First-principles data

Cr$_5$Te$_2$Se$_6$ (space group C2/m) by DFT (r2SCAN) => abs(m$_{spin}$) on Te (SOC) 0.22 μB, abs(m$_{spin}$) on Se (SOC) 0.17 μB, net spin magnetic moment including spin–orbit interaction 14.32 μB per formula unit
Li$_3$ScU$_2$Se$_6$ (space group C2/m) by DFT (r2SCAN) => abs(m$_{spin}$) on U (SOC) 2.45 μB, net spin magnetic moment including spin–orbit interaction 5.78 μB per formula unit
AlAmO$_3$ (space group I4/mcm) by DFT (r2SCAN) => abs(m$_{spin}$) on Am (SOC) 5.38 μB, net spin magnetic moment including spin–orbit interaction 5.84 μB per formula unit
Ni$_3$Pt$_2$Cu$_3$ (space group Pmmm) by DFT (r2SCAN) => abs(m$_{spin}$) on Pt (SOC) 0.19 μB, net spin magnetic moment including spin–orbit interaction 2.66 μB per formula unit
K$_2$LaPuO$_4$ (space group P2/m) by r2SCAN+U => abs(m$_{spin}$) on Pu (SOC) 4.27 μB
CuZnMnSnSe$_4$ (space group I$\bar{4}$) by r2SCAN+rVV10 => abs(m$_{spin}$) on Mn (SOC) 4.18 μB
Ca$_8$SnBi$_5$ (space group I$\bar{4}$) by r2SCAN+rVV10 => abs(m$_{spin}$) on Sn (SOC) 0.30 μB
Rb$_4$Pu$_3$SbTe$_8$ (space group R$\bar{3}$m) by r2SCAN+rVV10 => abs(m$_{spin}$) on Pu (SOC) 4.80 μB, net spin magnetic moment including spin–orbit interaction 14.59 μB per formula unit
RaOsO$_3$ (space group P6$_3$/mmc) by DFT (r2SCAN) => abs(m$_{spin}$) on Os (SOC) 0.52 μB
AcCr$_4$Am$_3$O$_{12}$ (space group Pm) by r2SCAN+U => abs(m$_{spin}$) on Cr (SOC) 2.35 μB, abs(m$_{spin}$) on Am (SOC) 5.30 μB, net spin magnetic moment including spin–orbit interaction 17.50 μB per formula unit
Na$_2$Tl$_2$CoF$_6$ (space group C2/m) by r2SCAN+U => abs(m$_{spin}$) on Co (SOC) 2.65 μB, net spin magnetic moment including spin–orbit interaction 3.00 μB per formula unit
V$_3$PtB$_4$ (space group Pmmm) by DFT (r2SCAN) => abs(m$_{spin}$) on Pt (SOC) 0.13 μB, net spin magnetic moment including spin–orbit interaction 1.06 μB per formula unit
Pu₇AsBr₁₂ (space group R3̄, rhombohedral) by r2SCAN+U => abs(m$_{spin}$) on As (SOC) 0.15 μB, net spin magnetic moment including spin–orbit interaction 40.03 μB per formula unit
Mn$_2$FeWO$_6$ (space group P1) by r2SCAN+U => abs(m$_{spin}$) on Mn (SOC) 4.13 μB, abs(m$_{spin}$) on Fe (SOC) 3.38 μB
Tl$_2$MnCl$_6$ (space group Fm$\bar{3}$m) by r2SCAN+U+rVV10 => abs(m$_{spin}$) on Mn (SOC) 3.12 μB
Fr$_3$Pu$_2$Cl$_8$ (space group P$\bar{1}$) by r2SCAN+U => abs(m$_{spin}$) on Pu (SOC) 4.94 μB, net spin magnetic moment including spin–orbit interaction 10.73 μB per formula unit
NaMnCm$_3$Ti$_3$O$_{12}$ (space group P1) by r2SCAN+U => abs(m$_{spin}$) on Mn (SOC) 4.08 μB, abs(m$_s$) on Cm (SOC) 6.19 μB
Tl$_2$MnNp$_2$S$_6$ (space group C2/m) by r2SCAN+rVV10 => abs(m$_{spin}$) on Mn (SOC) 4.35 μB, abs(m$_{spin}$) on Np (SOC) 2.74 μB
Pd12Pt3Cu (space group P4/mmm) by DFT (r2SCAN) => abs(m$_{spin}$) on Pd (SOC) 0.25 μB, abs(m$_{spin}$) on Pt (SOC) 0.26 μB, net spin magnetic moment including spin–orbit interaction 3.71 μB per formula unit
LiPuHfS$_4$ (space group Imma) by DFT (r2SCAN) => abs(m$_{spin}$) on Pu (SOC) 4.49 μB, net spin magnetic moment including spin–orbit interaction 4.85 μB per formula unit
CsNaUCl$_6$ (space group P$\bar{3}$1c) by r2SCAN+U => abs(m$_{spin}$) on U (SOC) 1.77 μB, net spin magnetic moment including spin–orbit interaction 1.90 μB per formula unit
HfCrIn5 (space group P4/mmm) by DFT (r2SCAN) => abs(m$_{spin}$) on Cr (SOC) 3.43 μB
K$_3$PuCl$_6$ (space group R$\bar{3}$) by r2SCAN+rVV10 => abs(m$_{spin}$) on Pu (SOC) 4.55 μB, net spin magnetic moment including spin–orbit interaction 4.86 μB per formula unit
FePtCu2 (space group I-4m2) by DFT (r2SCAN) => abs(m$_{spin}$) on Fe (SOC) 3.31 μB, abs(m$_{spin}$) on Pt (SOC) 0.31 μB, net spin magnetic moment including spin–orbit interaction 3.66 μB per formula unit
Cu$_3$(SeO$_3$)$_2$I$_2$ (space group C2/m) by r2SCAN+rVV10 => abs(m$_{spin}$) on Cu (SOC) 0.55 μB
CePt$_2$ (space group Fd$\bar{3}$m) by DFT (r2SCAN) => abs(m$_{spin}$) on Ce (SOC) 1.01 μB, net spin magnetic moment including spin–orbit interaction 1.05 μB per formula unit
AgBi$_2$F$_{12}$ (space group P$\bar{1}$) by r2SCAN+rVV10 => abs(m$_{spin}$) on Ag (SOC) 0.59 μB
KZnNpSe$_3$ (space group Cmcm) by r2SCAN+rVV10 => abs(m$_{spin}$) on Np (SOC) 3.59 μB, net spin magnetic moment including spin–orbit interaction 3.87 μB per formula unit
LaNpO$_2$Cl$_2$ (space group P4mm) by DFT (r2SCAN) => abs(m$_{spin}$) on Np (SOC) 3.28 μB
Mg$_3$NpO$_6$ (space group R$\bar{3}$) by r2SCAN+U => abs(m$_{spin}$) on Np (SOC) 0.97 μB
neptunium antimonide (NpSb) (space group P4/mmm) by r2SCAN+rVV10 => abs(m$_{spin}$) on Np (SOC) 3.92 μB, net spin magnetic moment including spin–orbit interaction 4.34 μB per formula unit
Li4AlOsO6 (space group C2) by DFT (r2SCAN) => abs(m$_{spin}$) on Os (SOC) 1.34 μB